Simulation summary

Compound, Symmetry, Case, Functional, Result
tetragonal Mo3Si4, I4/mmm, "wavelength: 1550, thickness: 10", PBEsol, "total solar absorptance of a smooth, flat surface 48 %; daylight transmittance at a film thickness of 10 nm 20 %; bandwidth of hyperbolic dispersion 0.00 eV; polarised reflectance contrast ΔR at 1550 nm 4 points"
CaMgIn, Pnma, -, r²SCAN, "total solar absorptance of a smooth, flat surface 38 %; LSPR quality factor −ε′/ε″ (λ = 350 nm) 0.69; optical reflectance for 350 nm light 56 %; daylight transmittance at a film thickness of 10 nm 27 %; polarised reflectance contrast ΔR at 350 nm 4 points; ratio of the second-largest to the largest principal plasma energy 0.83"
cubic LuGa3, Pm-3m, -, r²SCAN, "total solar absorptance of a smooth, flat surface 28 %; LSPR quality factor −ε′/ε″ (λ = 555 nm) 0.36; optical reflectance for 555 nm light 69 %; daylight transmittance at a film thickness of 10 nm 11 %; polarised reflectance contrast ΔR at 555 nm 0 points"
rhombohedral tin antimonide (SnSb), R3m, -, r²SCAN+rVV10, "total solar absorptance of a smooth, flat surface 12 %; LSPR quality factor −ε′/ε″ (λ = 633 nm) 2.05; optical reflectance for 633 nm light 87 %; daylight transmittance at a film thickness of 10 nm 16 %; polarised reflectance contrast ΔR at 633 nm 1 points; ⟨ε2^inter⟩ (λ = 800–2500 nm) 89.1"
B2 TiRu, Pm-3m, -, r²SCAN, "total solar absorptance of a smooth, flat surface 44 %; LSPR quality factor −ε′/ε″ (λ = 633 nm) 0.00; optical reflectance for 633 nm light 59 %; daylight transmittance at a film thickness of 10 nm 9 %; polarised reflectance contrast ΔR at 633 nm 0 points; ⟨ε2^inter⟩ (λ = 800–2500 nm) 15.4"
orthorhombic PtCu4Zn2, Immm, -, r²SCAN, "total solar absorptance of a smooth, flat surface 24 %; LSPR quality factor −ε′/ε″ (λ = 800 nm) 2.38; optical reflectance for 800 nm light 86 %; daylight transmittance at a film thickness of 10 nm 36 %; polarised reflectance contrast ΔR at 800 nm 8 points; ratio of the second-largest to the largest principal plasma energy 0.92"
orthorhombic Ca2NiSe, Cmcm, -, r²SCAN, "total solar absorptance of a smooth, flat surface 66 %; daylight transmittance at a film thickness of 200 nm 0.0 %"
tetragonal TiPd8, I4/mmm, -, r²SCAN, "total solar absorptance of a smooth, flat surface 31 %; LSPR quality factor −ε′/ε″ (λ = 633 nm) 0.29; optical reflectance for 633 nm light 65 %; daylight transmittance at a film thickness of 10 nm 14 %; polarised reflectance contrast ΔR at 633 nm 1 points; ratio of the second-largest to the largest principal plasma energy 1"